Computed values

With rev-vdW-DF2, we obtain for the ZrSSe/SnSe₂ heterobilayer (ZrSSe on top, ordered Se-Zr-S from the bottom) at the midpoint between the AbC AcB and AbC BaC stackings (sites lettered from the bottom, anions in capitals, strained to a common lattice) (remark: not checked against measurements; sensitive to the choice of valence shells) an E − E(AbC AcB) of 8.24 meV per unit cell and a van der Waals gap (distance between facing atomic planes) of 3.142 angstrom.
Calculations on the Si–N bond-breaking reaction between OH⁻ and a cluster mimicking silicon nitride (Si(NH₂)₃-NH₂) under aqueous conditions (4 further explicit waters, etchant at 1 mol/L, associative path) with PBE0-D3(BJ)/SMD//B3LYP-D4 (remark: this method missed its lab check) yield a ΔG(separated reactants → reactant complex) at 25 °C of 20.5 kJ mol⁻¹, a G(TS1) − G(separated reactants) for Si–O formation at 25 °C of 62.7 kJ mol⁻¹, a ΔG of the first intermediate (adduct) vs. separated reactants at 25 °C of 35.5 kJ mol⁻¹, a Gibbs free energy of the second intermediate (adduct) relative to the separated reactants at 25 °C of 11.2 kJ mol⁻¹, a Gibbs free energy of TS3 (Si-N bond cleavage) relative to the separated reactants at 25 °C of 16.7 kJ mol⁻¹ and a free energy of the product complex with respect to the isolated reactants at 25 °C of -48.1 kJ mol⁻¹.